Computed values

With ωB97M(2)//PBE0-D3(BJ), we obtain for the gas-phase reaction Bi(OtBu)3 + H2O → Bi(OH)(OtBu)2 + tBuOH (remark: not checked against measurements; the barrier from the reactants' complex may be much higher) a one-step enthalpic barrier at 298 K, measured from the isolated reactants of 23.7 kJ mol⁻¹.
Calculations on the gas-phase reaction SiH2(NHtBu)2 + NH3 → SiH(NH2)(NHtBu)2 + H2 with r2SCAN-D4//PBE0-D3(BJ) (remark: not checked against measurements; the barrier from the reactants' complex may be much higher) yield a one-step enthalpic barrier at 298 K, measured from the isolated reactants of 119.8 kJ mol⁻¹.
With CCSD(T)//ωB97X-D3(BJ), we obtain for the gas-phase ligand exchange SiHCl3 + SiH2I2 → SiHCl2I + SiH2ClI (remark: not checked against measurements; its basis overbinds saddles with such heavy atoms, so the barrier is probably too low) an enthalpy of the singlet transition state relative to the separated reactants at 298 K of 170.2 kJ mol⁻¹.
Calculations on the gas-phase protolysis WOCl4 + (CH3)3CNH2 → WO((CH3)3CNH)Cl3 + HCl with r2SCAN-D4//ωB97X-D3(BJ) (remark: the same calculation in ωB97M-V missed its lab check on activation energies) yield an enthalpy of the singlet transition state relative to the separated reactants at 298 K of 18.9 kJ mol⁻¹.
With rev-vdW-DF2//PBE0-D3(BJ), we obtain for the gas-phase reaction Rh(EtCp)(chd) → Rh(cyclo[CH2CHCHCHCHCH]) + cyclo[C(CH2CH3)CHCH2CHCH] (chd: 1,3-cyclohexadiene) (remark: the same calculation in ωB97M-V missed its lab check on main-group barriers; the saddle lies below the separated products; a bond opens before this saddle, over an unknown barrier) a ΔH‡ at 298 K for one step of 241.1 kJ mol⁻¹.
With ωB97M-V//ωB97X-D3(BJ), we obtain for the gas-phase abstraction reaction of H atoms with SnCl2 to give SnCl and HCl (remark: this method missed its lab check on activation energies) an activation enthalpy at 298 K relative to the separated reactants on the doublet surface of -9.3 kJ mol⁻¹.
Calculations on the gas-phase reaction SiMe2(OMe)2 → SiHMe2(OMe) + HCHO with r2SCAN-D4//PBE0-D3(BJ) (remark: not checked against measurements) yield an enthalpy of activation, ΔH‡, at T = 298 K for one step of 282.8 kJ mol⁻¹.
With ωB97M-V//PBE0-D3(BJ), we obtain for the gas-phase reaction As(OEt)3 + HF → AsF(OEt)2 + EtOH (remark: not checked against measurements; the barrier from the reactants' complex may be much higher) a one-step enthalpic barrier at 298 K, measured from the isolated reactants of 42.5 kJ mol⁻¹, a single-step Gibbs energy of the transition state relative to separated reactants at 298 K and 1 bar of 90 kJ mol⁻¹, a single-step Gibbs energy of the transition state relative to separated reactants at 500 K and 1 bar of 122 kJ mol⁻¹ and a single-step Gibbs energy of the transition state relative to separated reactants at 700 K and 1 bar of 154 kJ mol⁻¹.
With ωB97M(2)//PBE0-D3(BJ), we obtain for the gas-phase reaction InH3 + H2O → InH2(OH) + H2 (remark: not checked against measurements; the barrier from the reactants' complex may be much higher) a one-step enthalpic barrier at 298 K, measured from the isolated reactants of 48.8 kJ mol⁻¹.
With ωB97M(2)//PBE0-D3(BJ), we obtain for the gas-phase reaction Al(CH3)ClF → AlF + CH3Cl (remark: the same calculation in ωB97M-V missed its lab check on main-group barriers; the program warned about an electronic state; a bond opens before this saddle, over an unknown barrier) a ΔH‡ at 298 K for one step of 440.6 kJ mol⁻¹.
With ωB97M-V//PBE0-D3(BJ), we obtain for the gas-phase reaction TeH(OEt) → Te + EtOH (remark: not checked against measurements; the products need a change of spin) an enthalpy of activation, ΔH‡, at T = 298 K for one step of 160.9 kJ mol⁻¹, a ΔG‡ (298 K, 1 bar), one step of 163 kJ mol⁻¹, a ΔG‡ (500 K, 1 bar), one step of 165 kJ mol⁻¹ and a ΔG‡ (700 K, 1 bar), one step of 166 kJ mol⁻¹.
Calculations on the gas-phase reaction SiH3(NEtMe) → SiH3(NHMe) + C2H4 with PBE0-D3(BJ) (remark: not checked against measurements) yield an enthalpy of activation, ΔH‡, at T = 298 K for one step of 281.5 kJ mol⁻¹ and an entropy of activation at 298 K and 1 bar (one step) of -5 J/(mol K).
With CCSD(T)//ωB97X-D3(BJ), we obtain for the gas-phase abstraction MoO2Br2 + H → MoO2Br + HBr (remark: the same calculation in ωB97M-V missed its lab check on activation energies; a far lower saddle may exist; its basis overbinds saddles with such heavy atoms, so the barrier is probably too low) an activation enthalpy at 298 K relative to the separated reactants on the doublet surface of 25.0 kJ mol⁻¹.
Calculations on the gas-phase reaction Co(acac)3 + H2O → Co(OH)(acac)2 + Hacac (acac: acetylacetonato) with ωB97M-V (remark: not checked against measurements; the saddle lies below the separated products; the products need a change of spin; the barrier from the reactants' complex may be much higher) yield a one-step enthalpic barrier at 298 K, measured from the isolated reactants of 107.1 kJ mol⁻¹, a single-step Gibbs energy of the transition state relative to separated reactants at 298 K and 1 bar of 152 kJ mol⁻¹, a single-step Gibbs energy of the transition state relative to separated reactants at 500 K and 1 bar of 181 kJ mol⁻¹, a single-step Gibbs energy of the transition state relative to separated reactants at 700 K and 1 bar of 210 kJ mol⁻¹ and an Eyring activation entropy of one step at 298 K and 1 bar, with separated reactants as reference of -149 J/(mol K).
Calculations on the gas-phase silylation HfF4 + SiH4 → Hf(SiH3)F3 + HF with ωB97M-V//ωB97X-D3(BJ) (remark: not checked against measurements; the saddle lies below the separated products) yield an enthalpy of the singlet transition state relative to the separated reactants at 298 K of 200.1 kJ mol⁻¹.
With CCSD(T)//PBE0-D3(BJ), we obtain for the gas-phase reaction Al(dmap)Cl2 → Al(CH3)Cl2 + CH3N(CH3)CH2CHO (dmap: 1-dimethylamino-2-propoxide) (remark: the same calculation in ωB97M-V missed its lab check on main-group barriers; the saddle lies below the separated products) a ΔH‡ at 298 K for one step of 295.3 kJ mol⁻¹.
Calculations on the gas-phase reaction Ti(NEtMe)4 + H2S → Ti(NEtMe)3(SH) + HNEtMe with r2SCAN-D4//PBE0-D3(BJ) (remark: not checked against measurements; a lower saddle may have been missed; the barrier from the reactants' complex may be much higher) yield a one-step enthalpic barrier at 298 K, measured from the isolated reactants of -7.9 kJ mol⁻¹.
Calculations on the gas-phase reaction Al(C2H5)2(dmap) → Al(CH3N(CH2)CH2CH(CH3)O)(C2H5) + C2H6 (dmap: 1-dimethylamino-2-propoxide) with CCSD(T)//PBE0-D3(BJ) (remark: the same calculation in ωB97M-V missed its lab check on main-group barriers) yield a ΔH‡ at 298 K for one step of 232.2 kJ mol⁻¹.
With CCSD(T)//PBE0-D3(BJ), we obtain for the gas-phase reaction InH2Et → InH3 + C2H4 (remark: not checked against measurements) an enthalpy of activation, ΔH‡, at T = 298 K for one step of 145.8 kJ mol⁻¹.
With r2SCAN-D4//PBE0-D3(BJ), we obtain for the gas-phase reaction BH2I → BH + HI (remark: not checked against measurements; the saddle lies below the separated products) an enthalpy of activation, ΔH‡, at T = 298 K for one step of 415.2 kJ mol⁻¹.
With PBE0-D3(BJ), we obtain for the gas-phase reaction AsMe3 + NH3 → AsMe2(NH2) + CH4 (remark: not checked against measurements; the barrier from the reactants' complex may be much higher) a one-step enthalpic barrier at 298 K, measured from the isolated reactants of 242.9 kJ mol⁻¹ and an Eyring activation entropy of one step at 298 K and 1 bar, with separated reactants as reference of -133 J/(mol K).
Calculations on the homogeneous gas-phase silylation step BCl3 + Si2Cl6 → BCl2SiCl3 + SiCl4 with CCSD(T)//ωB97X-D3(BJ) (remark: not checked against measurements) yield an enthalpy of the singlet transition state relative to the separated reactants at 298 K of 254.8 kJ mol⁻¹.
Calculations on the gas-phase reaction MoO2Br2 + Si(NH2)(OSiH3)3 → MoO(NHSi(OSiH3)3)(OH)Br2 (second reactant: a molecular model of an amino group on oxide; surface modeled: silicon oxynitride) with ωB97M-V//ωB97X-D3(BJ) (remark: not checked against measurements; another of the model's groups binds in the highest saddle, which may lie too low) yield an enthalpy of the singlet transition state relative to the separated reactants at 298 K of 81.7 kJ mol⁻¹.
With CCSD(T)//PBE0-D3(BJ), we obtain for the gas-phase reaction Hf(nBu)Cl3 → HfHCl3 + C4H8 (C4H8: 1-butene) (remark: not checked against measurements; the saddle lies below the separated products) an enthalpy of activation, ΔH‡, at T = 298 K for one step of 115.0 kJ mol⁻¹.
With CCSD(T)//PBE0-D3(BJ), we obtain for the gas-phase reaction ZrEt4 + NH3 → ZrEt3(NH2) + C2H6 (remark: not checked against measurements; the barrier from the reactants' complex may be much higher) a one-step enthalpic barrier at 298 K, measured from the isolated reactants of 14.4 kJ mol⁻¹.
Calculations on the gas-phase reaction SiMe3(NMe2) + HF → SiMe2F(NMe2) + CH4 with ωB97M(2)//PBE0-D3(BJ) (remark: not checked against measurements; the barrier from the reactants' complex may be much higher) yield a one-step enthalpic barrier at 298 K, measured from the isolated reactants of 129.4 kJ mol⁻¹.
Calculations on the gas-phase reaction Al(C2H5)2F → AlH(C2H5)F + C2H4 with ωB97M-V//PBE0-D3(BJ) (remark: this method missed its lab check on main-group barriers) yield a ΔH‡ at 298 K for one step of 143.2 kJ mol⁻¹.
With ωB97M-V//ωB97X-D3(BJ), we obtain for the gas-phase reaction SiCl(CH3)3 + cyclo[OSiH2OSiH2OSiH2OSiH2] → Si(CH3)3(OSiH2OSiH2OSiH2OSiH2Cl) (second reactant: a molecular model of a siloxane ring of four Si; surface modeled: silica) (remark: not checked against measurements) an enthalpy of the singlet transition state relative to the separated reactants at 298 K of 127.9 kJ mol⁻¹.
Calculations on the gas-phase reaction SiH2(NEt2)2 + NH3 → SiH2(NH2)(NEt2) + HNEt2 with CCSD(T)//PBE0-D3(BJ) (remark: not checked against measurements; the barrier from the reactants' complex may be much higher) yield a one-step enthalpic barrier at 298 K, measured from the isolated reactants of 115.0 kJ mol⁻¹.
With ωB97M-V//ωB97X-D3(BJ), we obtain for the gas-phase oxidative addition Ir(acac)(CO) + N2H4 → Ir(acac)(NH2)2(CO) (acac: acetylacetonate) (remark: this method missed its lab check on activation energies; spin-contaminated) an enthalpy of the singlet transition state relative to the separated reactants at 298 K of 11.8 kJ mol⁻¹.
Calculations on the gas-phase reaction CH3CH2CH2N(CH3)CH3 → HN(CH3)2 + CH3CHCH2 with r2SCAN-D4//PBE0-D3(BJ) (remark: the same calculation in ωB97M-V missed its lab check on main-group barriers) yield a ΔH‡ at 298 K for one step of 270.3 kJ mol⁻¹.
With ωB97M(2)//PBE0-D3(BJ), we obtain for the gas-phase reaction Y(Me-amd)3 + H2O → Y(OH)(Me-amd)2 + HMe-amd (Me-amd: N,N'-dimethylacetamidinato) (remark: not checked against measurements; the saddle lies below the separated products; the reactants first form a complex; the barrier from the reactants' complex may be much higher) a one-step enthalpic barrier at 298 K, measured from the isolated reactants of -55.6 kJ mol⁻¹.